Calculated properties

Calculations on a sheet of CrSeBr [Pmmn] (1 layer) with rVV10 yield an energy of cleavage of 0.32 J/m^2. With rVV10, we obtain for a 2D sheet of bismuth telluride (Bi3Te4) [R-3m] (1 monolayer) an energy of cleavage of 0.45 J/m^2.